DFT results

We ran PBE on ordered PbZr0.5Ti0.5O3 (P4mm) (P4mm chemical order, 33% hetero-pairs) and found that its configurational energy (I4mm ordering taken as zero) is 3.774 meV per atom.